With AM05, we obtain for ordered Ta0.25Nb0.75W (space group Cmmm, no. 65) an electronic DOS in a window of about ±0.2 eV centered on the Fermi energy of 0.664 states/eV per atom. With PBE, we obtain for hcp Pd (space group P63/mmc) (+6.75% shear strain between [1-100] and [0001]) an electronic DOS in a window of about ±0.2 eV centered on the Fermi energy of 2.415 states/eV per atom, an average Fermi velocity of 2.142 10⁵ m/s, an E_strain of 5.955 meV atom⁻¹ and a shear stress τ of 1.846 GPa. Calculations on Au2CuInSn4 (space group P2/m) (+2.25% uniaxial strain along [100], other dimensions held) with optB86b-vdW yield an electronic DOS in a window of about ±0.2 eV centered on the Fermi energy of 0.440 states/eV per atom. With PBE, we obtain for TaVN2 (space group Amm2) an electronic DOS in a window of about ±0.2 eV centered on the Fermi energy of 0.106 states/eV per atom. Calculations on CuGaKAs2 (space group P-4m2, no. 115) with PBE (remark: doubtful) yield an electronic DOS in a window of about ±0.2 eV centered on the Fermi energy of 0.199 states/eV per atom. Calculations on NbTiB4 (space group P6/mmm, no. 191) with LDA yield an electronic DOS in a window of about ±0.2 eV centered on the Fermi energy of 0.232 states/eV per atom. With GFN1-xTB (tight binding), we obtain for ordered Sn0.125Ge0.875 (space group Cm, no. 8) (+4.5% shear strain between [010] and [100]) an electronic DOS in a window of about ±0.2 eV centered on the Fermi energy of 0.038 states/eV per atom, an E_strain of 4.390 meV atom⁻¹ and a shear stress τ of 1.215 GPa. Calculations on Na4PNI2 (space group P3m1, no. 156) with PBE yield an electronic DOS in a window of about ±0.2 eV centered on the Fermi energy of 0.222 states/eV per atom.